We ran RPBE on rescaled r2SCAN geometries on a free-standing 1.18 nm thick (001) film of NbAs (I41md) (8 atomic layers, unlike faces with the top one Nb-terminated, with 8.3 H atoms/nm² adsorbed in an ordered layer on the top face) (remark: not checked against measurements) and found that its adsorption energy per H atom (against ½ H2, negative if bound, without zero-point energy) is -0.58 eV.
When a free-standing 1.76 nm thick (111) film of Rh (Fm-3m) (8 atomic layers, with 8 H atoms/nm² adsorbed in an ordered layer on the top face) is calculated with PBEsol on rescaled r2SCAN geometries (remark: not checked against measurements; for the clean film: the relaxation wasn't fully converged), the adsorption energy per H atom (against ½ H2, negative if bound, without zero-point energy) is -0.72 eV.
When a substrate-free layer, 0.77 nm thick, parallel to the (100) plane of nickel monosilicide (Pnma, No. 62) (12 atomic layers, Si termination top and bottom, bulk-truncated d12(Si–Ni) = 0.87 Å, ordered H adatoms (5.4 nm⁻²) on the top face only) is calculated with RPBE on rescaled r2SCAN geometries (remark: not checked against measurements), the adsorption energy per H atom (against ½ H2, negative if bound, without zero-point energy) is -0.23 eV.
When a substrate-free layer, 1.12 nm thick, parallel to the (10-10) plane of molybdenum phosphide (P-6m2, No. 187) (8 atomic planes, different top and bottom terminations (top: P), ordered array of 9.7 H adatoms per nm² on the upper surface) is calculated with r2SCAN (remark: not checked against measurements), the adsorption energy per H atom (against ½ H2, negative if bound, without zero-point energy) is -0.34 eV.
We ran r2SCAN on a free-standing 1.16 nm thick (100) film of Ir (Fm-3m) (6 atomic layers, with 6.7 H atoms/nm² adsorbed in an ordered layer on the top face) (remark: not checked against measurements) and found that its adsorption energy per H atom (against ½ H2, negative if bound, without zero-point energy) is -0.75 eV.
When a substrate-free layer, 0.62 nm thick, parallel to the (111) plane of copper (Fm-3m, No. 225) (slab of 3 atomic layers, ordered H adlayer (9 atoms/nm²) on the top surface) is calculated with PBEsol on rescaled r2SCAN geometries (remark: not checked against measurements), the adsorption energy per H atom (against ½ H2, negative if bound, without zero-point energy) is -0.37 eV.
We ran RPBE on rescaled r2SCAN geometries on a free-standing 1.13 nm thick (110) film of MoSi2 (I4/mmm) (5 atomic layers, with 5.6 H atoms/nm² adsorbed in an ordered layer on the top face) (remark: not checked against measurements) and found that its adsorption energy per H atom (against ½ H2, negative if bound, without zero-point energy) is -0.11 eV.
We ran RPBE on rescaled r2SCAN geometries on a free-standing 0.62 nm thick (111) film of NiSi2 (Fm-3m) (6 atomic layers, both faces Si-terminated and cut 0.78 Å above the next Ni layer, with 8 H atoms/nm² adsorbed in an ordered layer on the top face) (remark: not checked against measurements) and found that its adsorption energy per H atom (against ½ H2, negative if bound, without zero-point energy) is -0.09 eV.
When a substrate-free layer, 0.71 nm thick, parallel to the (111) plane of scandium trialuminide (Pm-3m, No. 221) (slab of 3 atomic layers, ordered H adlayer (3.5 atoms/nm²) on the top surface) is calculated with RPBE on rescaled r2SCAN geometries (remark: not checked against measurements), the adsorption energy per H atom (against ½ H2, negative if bound, without zero-point energy) is -0.27 eV.
We ran r2SCAN on a free-standing 1.07 nm thick (0001) film of Ru (P63/mmc) (5 atomic layers, with 7.9 H atoms/nm² adsorbed in an ordered layer on the top face) (remark: not checked against measurements) and found that its adsorption energy per H atom (against ½ H2, negative if bound, without zero-point energy) is -0.66 eV.
We ran RPBE on rescaled PBEsol geometries on a free-standing 0.8 nm thick (110) film of CoAl (Pm-3m) (4 atomic layers, with 8.9 H atoms/nm² adsorbed in an ordered layer on the top face) (remark: not checked against measurements) and found that its adsorption energy per H atom (against ½ H2, negative if bound, without zero-point energy) is -0.54 eV.
When a substrate-free layer, 1.78 nm thick, parallel to the (110) plane of molybdenum (Im-3m, No. 229) (slab of 8 atomic layers, ordered H adlayer (7.1 atoms/nm²) on the top surface) is calculated with RPBE on rescaled r2SCAN geometries (remark: not checked against measurements), the adsorption energy per H atom (against ½ H2, negative if bound, without zero-point energy) is -0.61 eV.
We ran PBEsol on rescaled r2SCAN geometries on a free-standing 1.07 nm thick (001) film of TiSi2 (Fddd) (with a the shortest axis and c the longest, 5 atomic layers, with 5.1 H atoms/nm² adsorbed in an ordered layer on the top face) (remark: not checked against measurements) and found that its adsorption energy per H atom (against ½ H2, negative if bound, without zero-point energy) is -0.25 eV.